Au7Ga2In2 (C2/m, No. 12) by PBEsol -> lattice constant a 12.03 angstrom, b 8.861 angstrom, c-axis length 4.220 angstrom, density ρ 13.61 g cm⁻³, average distance from each atom to its closest neighbor 2.625 angstrom, angle between the a and c axes of the conventional cell 108.4 degrees